{"compound": "hydroxylated (001) face of anatase-phase TiO2 bearing 4.7 terminal OH groups per square nanometer", "system": "intact adsorbed SiMe3(NMe2), coverage 0.78 per nm²", "method": "r2SCAN on r2SCAN+rVV10 geometries", "remark": "the real surface's full reconstruction is left out; at best metastable, as a reacted form is lower", "vacuum-level shift upon adsorption (vs. the adsorbate-free surface) [eV]": -0.68}